[SevenNet-0 (machine-learned potential)] Al4BP5 [#160]: c44 = 32.12 GPa, Poisson's ratio from the Hill-averaged bulk and shear moduli = 0.323, empirically estimated Vickers hardness = 5.382 GPa, isotropic aggregate VP = 7.530 km s⁻¹, polycrystalline transverse sound velocity = 3.854 km s⁻¹, Debye temperature ΘD from the average sound velocity = 482.2 K
[PET-OMAD-S (machine-learned potential)] Mg3YPd4 [#123]: c44 = 46.77 GPa, Poisson's ratio from the Hill-averaged bulk and shear moduli = 0.390, isotropic aggregate VP = 4.174 km s⁻¹, polycrystalline transverse sound velocity = 1.776 km s⁻¹, Debye temperature ΘD from the average sound velocity = 232.5 K
[MACE-MPA-0 (machine-learned potential)] Ag2CaGeCl6 [#146]: c44 = 7.68 GPa, Poisson's ratio from the Hill-averaged bulk and shear moduli = 0.397, isotropic aggregate VP = 3.644 km s⁻¹, polycrystalline transverse sound velocity = 1.509 km s⁻¹, Debye temperature ΘD from the average sound velocity = 171.4 K
[SevenNet-0 (machine-learned potential)] Ta2V2GeSi [#99] (remark: doubtful: the cell is unstable against strain in DFT): c44 = 55.50 GPa, Poisson's ratio from the Hill-averaged bulk and shear moduli = 0.424
[SevenNet-l3i5 (machine-learned potential)] BaIr2BP [#107]: c44 = 28.57 GPa, Poisson's ratio from the Hill-averaged bulk and shear moduli = 0.326, isotropic aggregate VP = 4.388 km s⁻¹, polycrystalline transverse sound velocity = 2.232 km s⁻¹, Debye temperature ΘD from the average sound velocity = 279.0 K
[SevenNet-l3i5 (machine-learned potential)] NaLaHfSnO6 [#146]: c44 = 55.70 GPa, maximum phonon frequency at Γ (simulation cell) = 756.0 cm⁻¹, ΔE_mix vs. R3 NaLaSn2O6 and R3 NaLaHf2O6 = -11.34 meV per atom, Poisson's ratio from the Hill-averaged bulk and shear moduli = 0.299, isotropic aggregate VP = 5.664 km s⁻¹, polycrystalline transverse sound velocity = 3.032 km s⁻¹
[DFT-PBEsol] GaAl5N4P2 [#156]: c44 = 59.91 GPa, Poisson's ratio from the Hill-averaged bulk and shear moduli = 0.287, empirically estimated Vickers hardness = 10.31 GPa, isotropic aggregate VP = 8.256 km s⁻¹, polycrystalline transverse sound velocity = 4.510 km s⁻¹, Debye temperature ΘD from the average sound velocity = 632.1 K
[SevenNet-0 (machine-learned potential)] Fe4ZrSi3 [#123]: c44 = 74.69 GPa, Poisson's ratio from the Hill-averaged bulk and shear moduli = 0.378, isotropic aggregate VP = 7.180 km s⁻¹, polycrystalline transverse sound velocity = 3.183 km s⁻¹, Debye temperature ΘD from the average sound velocity = 468.4 K